Calculated properties

When Rb3Ba2ReO4(AsO4)2 (I4_1/acd) is calculated with r²SCAN0, the calculated band gap is 4.44 eV.